[HSE06 on r2SCAN geometries] amorphous InGaZnO4 of low density (5.24 g/cm³), O atom (bonded to 3 In at 2.00 to 2.15 Å), defect-free, quenched sample 1 (remark: such values missed their lab check; a learned potential made the glass): ¹⁷O quadrupole coupling constant (C_Q) = -5.15 MHz
[HSE06 ΔSCF on r2SCAN+rVV10 geometries] OH-terminated amorphous SiO2 (4.1 OH nm⁻²), Si atom (in C3H9OSi; bonded to O and 2 C, and to O of the surface) of the adsorbed product of the step O-H* + SiMe3(OMe) → O-SiMe2(OMe)* + CH4, surface coverage 0.69 nm⁻² (remark: its lab check passed, but had no case like this; one small patch, and a learned potential made the glass; the surface is metastable, as it has a lower form; the product may have lower forms): Si 2p3/2 XPS peak position on a binding-energy scale zeroed at the adsorbate-free surface's vacuum level and calibrated with one measured line = 107.40 eV, Si 2p3/2 core-level shift with respect to the substrate line = -1.51 eV